First-principles data

Task: estimate the DFT-PBEsol result for Ruddlesden-Popper-type Ba4Hf3O10 ((001) film, ε_biax = +2%, Cmce) (remark: not checked against measurements; functionals give different space groups).
Answer: strain energy E_strain relative to the zero-stress cell 197.5 meV per formula unit and average in-plane stress (tensile positive) 5.8 GPa